DFT results

[r2SCAN meta-GGA] hexagonal silicon carbide (P6₃mc, no. 186), V_C at the Si-core 90° Shockley partial dislocation on the basal plane, 4H polytype, Burgers vector 1/3⟨1-100⟩, line along ⟨11-20⟩, glide plane (0001), core structure: glide set, with the double-period reconstruction, one defect per 12.3 Å of line: distance r from the core center, most stable site, charge state 0 = 0.7 Å, ΔV/V (Voronoi) of its most favorable site in the clean core (q = 0) = 2.7 %